r²SCAN+rVV10 predicts that the band of the C-C stretch of CH3 bonded to C (mixed with the rock of CH3 bonded to C; the 2nd highest in wavenumber of 3 such; one mode per cell) at the reacting site after the step O-H* + Mo(NtBu)2(NMe2)2 → O-Mo(NtBu)2(NMe2)* + HNMe2 on α-cristobalite SiO2(101) slab bearing 4.9 single silanols (≡Si-OH) per square nanometer of surface (simulation cell of 1.6 nm²) (remark: the product may have lower forms) has an avg. bond length (stretching bonds) of 1.533 Å, a Cartesian force constant of the bonded pair projected onto the bond axis of 15.8 eV/Å² and an assigned motion's contribution to the vibrational band of 47 %. r²SCAN predicts that a Si–O defect pair (SiGa–OP) in 3C-gallium phosphide (charge 0, Cs symmetry, local vibrational mode: the 2nd highest of 6, an asymmetric P-Si-P stretch) has a harmonic frequency ω of 487 cm^-1, a harmonic vibrational frequency (64-site supercell, single k-point) of 489 cm^-1 and a harmonic frequency with the defect's ²⁸Si replaced by ³⁰Si of 477 cm^-1. r²SCAN gives indium antimonide (F-43m, No. 216) (under (111)[1-10] shear, all other stress components relaxed) a shortest In–Sb bond length at peak stress among bonds present in the unstrained crystal of 2.82 Å and a length of the longest original In–Sb bond at the stress maximum of 2.91 Å. r²SCAN ΔSCF on r²SCAN+rVV10 geometries gives a surface F atom (bonded to Al; level with the adsorbate-free surface's top heavy atom; one of 5 alike) beside intact adsorbed WF6 on AlN(0001) with a 3:4 ratio of adsorbed F to top-layer Al (adsorbate coverage of 1.00 per nm²) (remark: its lab check passed, but had no case like this; the slab has an unscreened polarization field; the slab's own field lowers the top's lines by roughly 0.55 eV against the substrate's; a bond of the surface opens) a binding energy Eb of the fluorine 1s level with respect to the vacuum level of the surface without adsorbates (calibrated to one measured line) of 690.15 eV. PBEsol + transition-state theory with r²SCAN vibrations gives the Mo vacancy on Si-terminated C11b MoSi2(101) (ideal cut, lowest-energy termination) (remark: the same calculation in r2SCAN missed its lab check on pure metals' adatoms; its lowest form is Si vacancy plus Si on Mo's site; a lower path may exist; may depend on the cell's size; may not be converged with the cell's size; this ideal face wouldn't be stable in equilibrium; an unusually large prefactor, for which the harmonic approximation is untested) a log10 of the surface-defect hopping diffusivity in cm²/s at 300 °C, transverse to [010] of -33.7, a base-10 logarithm of the surface mass-transport coefficient δD in cm³ s⁻¹ across [010] at 100 °C, stoichiometric material of -70.4, a base-10 logarithm of the surface mass-transport coefficient δD in cm³ s⁻¹ across [010] at 300 °C, stoichiometric material of -48.1 and a base-10 logarithm of the surface mass-transport coefficient δD in cm³ s⁻¹ across [010] at 400 °C, stoichiometric material of -41.9. r²SCAN gives Sb at the coincidence interface of Mo(110) with Ti-terminated TiN(111) (substituting on the most compressed Mo site, one solute atom per 0.98 nm², matched at 14:13 surface cells, rotated by 0.8°, TiN strained by 0.2% and -2.7%) (remark: not checked against measurements; an idealized interface, with no sites tried inside the TiN) a ΔE_seg (bulk Mo substitutional reference, negative = exothermic segregation) of 0.04 eV. harmonic transition-state theory on RPBE//rev-vdW-DF2 gives the reaction Rh(hfac)(CO)2* → Rh(CO)2* + hfac* on Rh(211) precovered with 1.1 hfac per nm² (1.78 nm² cell, hfac: hexafluoroacetylacetonate) (remark: DFT didn't follow the whole path; may be too fast, as any rise to the separated fragments isn't counted; the reactant is unbound in this method, so this means little) a log10 k_fwd (s⁻¹) at 200 °C of 9.4, a log10 k_fwd (s⁻¹) at 300 °C of 10.1 and a log10 k_fwd (s⁻¹) at 400 °C of 10.7. r²SCAN+rVV10 gives an I atom occupying a Se lattice site (ISe) in cristobalite-like germanium diselenide (I-42d, No. 122) an I–Ge nearest-neighbour bond length for charge -1 of 2.52 Å and a displacement of I from the lattice site in charge state -1 of 0.15 Å. HSE predicts that B on Ga's site next to Mn on Ga's site in wurtzite GaN (P63mc) (charge +2, spin 1, about Cs symmetry, nucleus: Ga with 4 N at 1.92 to 2.00 Å, 3.16 Å from the atom with the most spin, mean of 2 alike) has a CQ(⁶⁹Ga) of 27.9 MHz, a ηQ of 0.31, an atomic spin population (Voronoi partitioning) of 0.009 electrons, a site-projected net spin of s character (PAW sphere) of 0.004 electrons and a p contribution to the site's PAW-sphere spin magnetisation of 0.007 electrons. transition-state theory on rev-vdW-DF2//r²SCAN+rVV10 predicts that the reaction CH3(g) + H* → CH4(g) (abstraction by a radical) at a surface N adatom on H-covered InN(0001)-2×2 with N adatoms (1.30 nm² cell) (remark: r2SCAN+rVV10 missed its lab check on barriers; a higher saddle may lie on the way; an electron probably moves on adsorption; the barrier may be largely the molecule's release from another site; the surface has already gained unpaired spins) has a log10(k/s⁻¹) from the adsorbed state at 400 °C of 7.4, a log10(k/s⁻¹) from the adsorbed state at 550 °C of 8.5 and a log10(k/s⁻¹) from the adsorbed state at 700 °C of 9.3. harmonic transition-state theory on RPBE//rev-vdW-DF2 gives the reaction cyclo[C(CH3)(SiH2)CHCHCHCH]* → cyclo[C(CH3)(SiH)CHCHCHCH]* + H* on Si-terminated HfSi(210) (axes b < c < a) a log10 k_fwd (s⁻¹) at 200 °C of 13.0, a log10 k_fwd (s⁻¹) at 300 °C of 13.1, a log10 k_fwd (s⁻¹) at 400 °C of 13.1 and a log10 of the reverse rate constant in s⁻¹ at 300 °C, per site at unit coverages of 9.8. binary-encounter-Bethe (BEB) theory on Hartree-Fock orbitals with an ωB97M-V threshold predicts that gaseous Si5H12 (name: neopentasilane) (remark: this method missed its lab check) has a peak electron-impact total ionization cross section (TICS) of 21.4 Å². B3LYP-D4/C-PCM predicts that the transition state in the aqueous oxidation of the Ge-Ge bond of Ge(GeH3)3-GeH3 (a cluster model of germanium) by ClO⁻ (3 further explicit waters, etchant at 1 mol/L, one-step oxidation; at this point: 2 Ge-O bonds form, Ge-Ge breaks and O-Cl breaks) has a r(Ge–Ge_leaving) of 2.578 Å, an unsigned wavenumber of the imaginary mode of 410 cm^-1, an interatomic distance r(Ge-O) for the developing bond of 2.600 Å and an angle between the incoming and leaving groups at the reaction center of 47 deg. r²SCAN+rVV10//rev-vdW-DF2 gives the reaction SiCl2F* → SiCl2* + F* on Si/Ti-terminated Ti5Si3(0001) (remark: the same calculation in rev-vdW-DF2 missed its lab check; run without spin, with rev-vdW-DF2's change with spin added; the program warned about an electronic state; the barrier may be too low, as DFT didn't follow the whole path) an energy barrier for the surface reaction from the adsorbed initial state of 0.86 eV. harmonic transition-state theory on r²SCAN+rVV10//rev-vdW-DF2 predicts that CH3CHC* → CH2CHC* + H* on the Al-terminated D0₂₃ ZrAl3(110) surface (remark: the same calculation in rev-vdW-DF2 missed its lab check on barriers) has a log10 k_fwd (s⁻¹) at 200 °C of 1.1, a log10 k_fwd (s⁻¹) at 300 °C of 3.1, a log10 k_fwd (s⁻¹) at 400 °C of 4.6 and a log10 of the reverse rate constant in s⁻¹ at 300 °C, per site at unit coverages of 3.7. r²SCAN+rVV10 predicts that the band of the Si-F stretch of F bonded to Si (mixed with the Si-F stretch of F bonded to Ru and Si; the lower in wavenumber of 2 such; one mode per cell) at the reacting site before the step F* + SiF3* → SiF4 (earlier: SiF4 dissociates at its bond to F) on pristine Ru(0001) slab (simulation cell of 1.0 nm²) has an avg. bond length (stretching bonds) of 1.636 Å, a Cartesian force constant of the bonded pair projected onto the bond axis of 21.4 eV/Å² and an assigned motion's contribution to the vibrational band of 78 %.